{"compound": "GaInO₃", "space_group": "R3c", "method": "PET-OMat-S (machine-learned potential)", "mixing energy relative to In₂O₃ and Ga₂O₃ in the R-3c structure [meV/atom]": 23.82}